With HSE06, we obtain for an O vacancy with added 2 H near the interface of SiO2 on Si(001) (model 3) (located in Si, interface 1 at a distance of 0.3 Å) (remark: one site in one model; this method missed its lab check) a Fermi-contact term A_iso for Si-29, atom of highest spin density, q = +1 of -810.2 MHz.